crystal	space group	theory	reflectance (450 nm) [%]	reflectance (550 nm) [%]	reflectance (633 nm) [%]	reflectance (650 nm) [%]
La4IrTeS2	P2/m	r2SCAN+rVV10	32	28	22	22
SrPdCuZn	R3m	r²SCAN	51	53	61	64
LaCu8Zn4	I4/mmm	r²SCAN	57	64	74	75
Ba2Pd3CuGa4	P-4m2	r²SCAN	55	71	67	67
SrC18	P-62m	r2SCAN+rVV10	14	18	31	33
Zr3Cu3Zn8	Immm	r²SCAN	47	50	54	55
NiPdCuGa	F-43m	r²SCAN	51	57	55	55
ZnZr4N2S	P-6m2	r²SCAN	49	53	58	59
ScHf2Co3	P4/mmm	r²SCAN	50	44	41	41
VMn2Fe	F-43m	r²SCAN	50	49	50	49
Pd2AgGa8	C2/m	r²SCAN	73	73	73	72
SrAg6In4	P-6	r²SCAN	64	62	76	77
ScCu2Zn2	I4/mmm	r²SCAN	46	56	71	73
Fe3NiAl4	P4/mmm	r²SCAN	47	51	56	56
Ta2VCo9	P4/mmm	r²SCAN	65	63	63	63
Ni3Cu2Ga8	Cmmm	r²SCAN	55	54	58	59
TaCo3	I4/mmm	r²SCAN	60	59	57	57
CaIrB	Cmce	r²SCAN	47	46	44	44
SrPd5P3	Cmcm	r²SCAN	46	52	54	54
Cs3In2Cl7	I4/mmm	r2SCAN+rVV10	6	3	2	2
MgRh2ZnGa2	P-3m1	r²SCAN	43	49	48	49
Heusler Ni2NbGa	Fm-3m	r²SCAN	48	49	48	48
Ca6Sb3O2	I4/mmm	r2SCAN+rVV10	24	21	15	14
L11 CoPt	-	r²SCAN	64	68	71	70
Ti5Ta2Nb	Fmm2	r²SCAN	54	52	53	54
MgZrZn4	P6/mmm	r²SCAN	46	52	48	47
Ca2TaIr4Ga3	P-4m2	r²SCAN	44	49	57	57
BaCuBi	P6_3/mmc	r2SCAN+rVV10	35	49	53	52
Co4Rh5	I4/mmm	r²SCAN	68	71	74	74
ScZrTe3	C2/m	r2SCAN+rVV10	38	39	39	39
Y2MgAu3Ga4	P-4m2	r²SCAN	48	51	52	51
TiMnGa2	P4/mmm	r²SCAN	45	47	50	50